At the DFT (PBE) level, an ultrathin sheet of HfTeS (remark: doubtful: it includes the strain energy of another functional's geometry) shows a mixing energy relative to isostructural HfS2 and HfTe2 sheets of 15.36 meV atom⁻¹.